Simulation summary

- inverse perovskite InNSc₃, +1.5% uniaxial strain along [001], other dimensions held: r2SCAN meta-GGA reflectance at 589 nm 44.88 %, refractive index at 589 nm 3.451, extinction coefficient at 589 nm 2.287, refractive index at 193 nm 1.158, extinction coefficient at 193 nm 2.020
- rock-salt SnTe [No. 225], +1.5% uniaxial strain along [111]: vdW-DF-cx reflectance at 589 nm 72.82 %, refractive index at 589 nm 3.267, extinction coefficient at 589 nm 5.466, refractive index at 193 nm 1.511, extinction coefficient at 193 nm 2.082; vs experimental value: unstrained SnTe (rock salt, Fm-3m): refractive index = 6.5 (300 K)